Calculated properties

crystal, space group, theory, remark, result
CuAu-type NiPt, -, DFT-r2SCAN, "metallic, and in good metals electrons carry most of the heat", electronic thermal conductivity by Wiedemann Franz at 300 K (PBEsol) 170 W/(m K); bulk over shear modulus 2.34; longitudinal sound speed 4.78 km/s; transverse sound speed 2.50 km/s; mean sound speed 2.79 km/s; Debye temperature 353 K; minimum lattice thermal conductivity 0.98 W/(m K)
ZrNi9Zn2, #123, DFT-r2SCAN, -, net magnetic moment 0.23 μB/atom
In3SnTe4, #139, r2SCAN+rVV10, -, nearest neighbours (In–Te) 3.09 Å; nearest neighbours (Sn–Te) 3.12 Å
Ti5MoIn2, #139, DFT-r2SCAN, -, "electrons per atom (filled shells, In 5p) 2.6; band centre from the Fermi level (filled shells, In 5p) -2.64 eV"
ordered Cs0.5K1.5CuP, #6, r2SCAN+rVV10, -, distance to the next valence band 0.32 eV
Zr2Be17, R-3m, DFT-r2SCAN, -, unscreened plasma energy of free electrons 4.21 eV; lowest plasmon 18.85 eV; sunlight absorbed by an opaque piece 44 %; daylight through a 10 nm film 25 %; width of hyperbolic range 0.00 eV; mean interband ε2 from 800 to 2500 nm 30
Ba3Sc2O5F2, I4/mmm, DFT-r2SCAN, -, shear modulus 46.1 GPa; Young's modulus 120 GPa; Poisson ratio 0.30; density 5.39 g/cm³; hydrostatic bulk modulus 98.4 GPa; universal anisotropy index 0.58
Ti6Co2N, #14, DFT-r2SCAN, -, colour CIELAB (L*) 78; colour CIELAB (a*) 0.00; colour CIELAB (b*) -1; colour CIELAB (C*) 2
La2IrZn7, P-4m2, DFT-r2SCAN, -, states at the Fermi level per eV per atom of its element (La 5d) 1.15; states at the Fermi level per eV per atom of its element (La 4f) 0.10; states at the Fermi level per eV per atom of its element (Ir 5d) 0.42; states at the Fermi level per eV per atom of its element (Zn 3d) 0.011
NiPd2Au, P4/mmm, r2SCAN with spin–orbit coupling, -, magnetic anisotropy constant 1.01 MJ/m³; magnetic anisotropy energy 0.37 meV per magnetic atom
Fe3Ir, #194, DFT-r2SCAN, -, states at the Fermi level per eV per atom of its element (Fe 3d) 0.72; states at the Fermi level per eV per atom of its element (Ir 5d) 0.36
NaEr(SO4)2, #11, DFT-r2SCAN, -, elastic constant (C11) 96.9 GPa; elastic constant (C12) 22.8 GPa; elastic constant (C13) 16.7 GPa; elastic constant (C22) 161 GPa; elastic constant (C23) 28.2 GPa; elastic constant (C33) 49.2 GPa
Ti2RhGa, #216, DFT-r2SCAN, -, formation energy -0.65 eV/atom
Ca4GeSe5, #79, r2SCAN+rVV10, -, calculated least direct gap 2.61 eV
MnSnSb2O8, #65, DFT-HSE06, -, calculated least direct gap 0.81 eV
LaSc4Au5, #123, DFT-r2SCAN, -, plasma frequency 4.67 eV; rms Fermi velocity 5.49 ×10⁵ m/s; resistivity times mean free path 13.1 ×10⁻¹⁶ Ω m²; lowest plasma frequency 2.27 eV; highest plasma frequency 5.50 eV; resistivity times mean free path along best axis 9.75 ×10⁻¹⁶ Ω m²